Computed values

Q: What does r2SCAN give for the (001) facet of cubic CaZrF$_6$ (space group No. 225) (4.3-Å-thick slab)?
A: The E$_{vac}$ − E$_{CBM}$ is 2.5 eV.

Task: estimate the r2SCAN+D4 result for the (11-20) facet of Ga$_2$AlBAs$_4$ (space group No. 160) (9.6-Å-thick slab).
Answer: E$_{vac}$ − E$_{CBM}$ 4.3 eV

Task: estimate the HSE12s result for the (010) facet of LaZn$_5$Ga$_2$ (space group No. 71) (14.1-Å-thick slab).
Answer: electron work function 4.1 eV

Q: What does r2SCAN give for the (11-20) facet of InAu$_2$Sb (space group No. 166) (4.2-Å-thick slab)?
A: The surface energy per unit area is 0.6 J m⁻².

Task: estimate the PBEsol result for RbLiO (space group No. 62).
Answer: ΔE$_f$ -1.4 eV/atom

Q: What does HSE06 give for Pd substituting for Ni in ScNi2B (space group P3212) (1 in 18)?
A: The calculated ε(lowest unoccupied) − ε(highest occupied) is 0.000 eV.

Task: estimate the r2SCAN-L result for the Pt$_\text{Ni}$ defect in Zr$_4$NiP (space group No. 124) (with 25% platinum).
Answer: mean density of states in a window of roughly ±0.4 eV centred on E$_F$ 0.897 states/eV per atom

Task: estimate the rVV10 result for the Cr$_\text{Nb}$ defect (site 1 of 2) in Nb$_2$WMoSe$_8$ (space group No. 156) (1 out of 8) (remark: doubtful: two programs disagree under rVV10).
Answer: M$_{tot}$ per cell 3.207 Bohr magnetons

Task: estimate the r2SCAN result for the P$_\text{Sb}$ defect in La$_2$CuSbS$_5$ (space group No. 46) (1 out of 4).
Answer: substitution energy 0.4 eV

Task: estimate the HSE06 result for the (10-11) facet of Ag$_7$In$_6$ (space group No. 166) (14.4-Å-thick slab).
Answer: calculated bandgap 0.0 eV

Task: estimate the PBEsol+D3 result for N substituting for O (next to 1 Mg, 2 Sn and 1 Zn) in MgZn3Sn2O8 (space group C2/m) (1 in 16).
Answer: M$_{tot}$ per cell 0.995 Bohr magnetons and highest spin magnetic moment among all atomic sites 0.709 Bohr magnetons

Q: What does PBEsol give for NiAu4 (space group I4/m)?
A: The ΔE$_f$ is 0.1 eV/atom.

Q: What does PBEsol give for the Eu$_\text{Sr}$ defect in SrZn$_2$Al$_6$ (space group No. 123) (1 out of 4)?
A: The substitution energy is -0.4 eV.

Q: What does PBEsol give for Cr substituting for Fe in BaLa2FeS5 (space group I4/mcm) (1 in 4) (remark: doubtful: it relaxed to a cell whose proportions differ from the given one's by over 8%)?
A: The substitution energy is 0.1 eV.

Task: estimate the HSEsol result for the (100) facet of NaZnAsO$_4$ (space group No. 82) (12.8-Å-thick slab).
Answer: valence band maximum below the vacuum level 8.2 eV

Q: What does HSE06 give for the (11-20) facet of LiRaFeF$_6$ (space group No. 149) (5.3-Å-thick slab)?
A: The highest spin magnetic moment among all atomic sites is 4.188 Bohr magnetons.

Task: estimate the SevenNet-l3i5 (machine-learned potential) result for MgFeNi2C (magnesium iron nickel carbide) (space group #123).
Answer: atomic volume 11 Å3/atom

Task: estimate the HSE06 result for the V$_\text{As}^{0}$ defect (next to 6 Hf) in HfZrSbAs (space group No. 164) (pure-element reservoirs, 32-atom supercell) (remark: doubtful: it includes the strain energy of another functional's geometry).
Answer: E$_{form}$ 4.7 eV

Q: What does SevenNet-l3i5 (machine-learned potential) give for a hexagonal Mn6YGe6(10-11) slab (space group P6/mmm, no. 191) (11.6 Å thick film)?
A: The surface energy per unit area is 1.3 J m⁻².

Task: estimate the MACE-MPA-0 (machine-learned potential) result for CsNa$_2$TaS$_4$ (space group No. 121).
Answer: G$_H$ 9.28 GPa, VRH Young's modulus 24.30 GPa, elastic constant C$_{11}$ 41.04 GPa, elastic constant C$_{12}$ 17.95 GPa, elastic constant C$_{13}$ 14.53 GPa and elastic constant C$_{33}$ 23.78 GPa

Q: What does r2SCAN give for TiW$_2$NbO$_8$ (space group No. 65)?
A: The mean density of states in a window of roughly ±0.4 eV centred on E$_F$ is 0.391 states/eV per atom.

Task: estimate the MS2 result for Al$_2$Te$_3$ (space group No. 148) (remark: doubtful: it includes the strain energy of another functional's geometry).
Answer: ΔE$_f$ -0.4 eV/atom
Measurements on Al2Te3 (phase not stated) find a formation enthalpy of -78 kcal/mol (298 K, combustion microbomb calorimetry).

Q: What does r2SCAN give for the (100) facet of Pb$_4$Se$_3$Te (space group No. 44) (9.3-Å-thick slab)?
A: The surface energy per unit area is 0.2 J m⁻².

Task: estimate the PBEsol result for CeFe2Ge2 (cerium iron germanide) (space group #139).
Answer: atomic volume 16 Å3/atom

Q: What does r2SCAN+SOC give for the (100) surface of Y3Ir (space group Pnma) (7.2 Å film)?
A: The electron work function is 3.0 eV.

Task: estimate the r2SCAN result for Zr$_3$C$_2$N (space group No. 12).
Answer: atomic volume 13 Å3/atom

Q: What does r2SCAN give for a neutral Cu-on-Zr antisite (site 2 of 2) in ZrCuGa (space group Imm2) (24-atom cell, from the pure elements)?
A: The E$_{form}$ is 2.3 eV.

Q: What does r2SCAN give for the Li$_\text{V}$ defect in corundum-type V$_2$O$_3$ (space group No. 167) (1 out of 16)?
A: The substitution energy is 0.0 eV.

Q: What does r2SCAN give for the (110) facet of RuPdZnGa (space group No. 216) (8.5-Å-thick slab)?
A: The calculated bandgap is 0.0 eV.

Q: What does MACE-MPA-0 (machine-learned potential) give for Ca$_2$LaNi (space group No. 99)?
A: The compression modulus is 25 GPa.

Q: What does HSE06 give for a neutral Kr interstitial in AgHg2InS4 (space group I-42m) (32-atom cell)?
A: The calculated maximum gap around the Fermi energy is 1.011 eV and the calculated ε(lowest unoccupied) − ε(highest occupied) is 1.011 eV.

Task: estimate the r2SCAN result for the Ir$_\text{Ru}$ defect in NbRu$_2$Al (space group No. 225) (1 out of 16).
Answer: mean density of states in a window of roughly ±0.4 eV centred on E$_F$ 0.316 states/eV per atom